Simulation summary

Q: What does r2SCAN give for Mn solute occupying a host-atom site in the Σ5 (210)/[001] symmetric tilt GB of fcc Cu (0.14 nm² of boundary per Mn atom, tensile test along the boundary normal at T = 0 K, in-plane lattice constants held fixed, 30-site bicrystal, shortest in-plane dimension 3.6 Å, boundary separation 12 Å) (remark: not checked against measurements; too small to tell from the scatter between runs)?
A: The theoretical tensile strength change compared with the solute-free boundary is -5.0 %.

Task: estimate the PBEsol result for Zr substituting for Ni at the Σ5 (210)[001] symmetric tilt grain boundary in CsCl-type NiAl (0.37 nm² of boundary per Zr atom, tensile test along the boundary normal at T = 0 K, in-plane lattice constants held fixed, 88-site bicrystal, shortest in-plane dimension 5.7 Å, boundary separation 14 Å) (remark: not checked against measurements; the boundary with Zr gave way in part first, so it may depend much on the loading steps).
Answer: theoretical tensile strength change compared with the solute-free boundary -25.9 %